According to r2SCAN, Y₂AuIn₃ in Pmm2 has a mean Y Bader volume of 17.5 Å³, a mean Au Bader volume of 28.5 Å³ and a mean In Bader volume of 27.2 Å³.
At the r2SCAN level, V₂IrC in R3̄m shows a mean V Bader volume of 8.4 Å³, a mean Ir Bader volume of 19.0 Å³ and a mean C Bader volume of 9.9 Å³.